Computed values

clean anatase TiO$_{2}$ (101) slab, etch step *TiCl3 + HCl(g) → *TiCl3-Cl + H (on 1 O) (HCl splitting its H-Cl bond; once the site has reacted with 3 HCl), surface unit cell of 1.16 nm² by r2SCAN+rVV10 (remark: not checked against measurements; other bonds change too) -> ΔE of the same dissociation (separated reactants → most stable product found, not necessarily bonded as written) -0.95 eV
a-InGaZnO$_{4}$ with 6.9 OH/nm², etch step HBr(g) → Br (held as an anion, near the surface but with no covalent bond to it) + H (on 1 O) (HBr splitting its H-Br bond, starting over Ga and O), surface unit cell of 1.16 nm² by ωB97M-V//r2SCAN+rVV10 (remark: not checked against measurements; one patch of a glass that a learned potential made; other bonds change too; the surface is metastable, as it has a lower form) -> ΔE of the same dissociation (separated reactants → most stable product found, not necessarily bonded as written) -2.09 eV